[G0W0@ωB97X-D3(BJ)//ωB97X-D3(BJ)] gaseous Ni(CO)3(N2), name: tricarbonyl(dinitrogen)nickel (remark: not checked against measurements): binding energy of occupied level 7 (counted from the highest, with levels of like energy grouped) = 16.6 eV, binding energy of occupied level 8 (counted from the highest, with levels of like energy grouped) = 17.0 eV, binding energy of occupied level 9 (counted from the highest, with levels of like energy grouped) = 19.1 eV, binding energy of occupied level 10 (counted from the highest, with levels of like energy grouped) = 19.8 eV, binding energy of occupied level 11 (counted from the highest, with levels of like energy grouped) = 35.1 eV, binding energy of occupied level 12 (counted from the highest, with levels of like energy grouped) = 35.2 eV
[G0W0@ωB97X-D3(BJ)//ωB97X-D3(BJ)] gaseous AsCl2(SH), name: dichloro(sulfanyl)arsine: binding energy of occupied level 7 (counted from the highest, with levels of like energy grouped) = 14.2 eV, binding energy of occupied level 8 (counted from the highest, with levels of like energy grouped) = 15.1 eV, binding energy of occupied level 9 (counted from the highest, with levels of like energy grouped) = 19.3 eV
[G0W0@ωB97X-D3(BJ)//ωB97X-D3(BJ)] gaseous Te(OMe), name: methoxotellurium (remark: not checked against measurements): binding energy of occupied level 7 (counted from the highest, with levels of like energy grouped) = 15.8 eV, binding energy of occupied level 8 (counted from the highest, with levels of like energy grouped) = 18.9 eV, binding energy of occupied level 9 (counted from the highest, with levels of like energy grouped) = 19.7 eV, binding energy of occupied level 10 (counted from the highest, with levels of like energy grouped) = 22.6 eV, binding energy of occupied level 11 (counted from the highest, with levels of like energy grouped) = 31.0 eV
[G0W0@ωB97X-D3(BJ)//ωB97X-D3(BJ)] gaseous SeMe(SMe), name: (methanethiolato)(methyl)selenium: binding energy of occupied level 7 (counted from the highest, with levels of like energy grouped) = 15.2 eV, binding energy of occupied level 8 (counted from the highest, with levels of like energy grouped) = 19.0 eV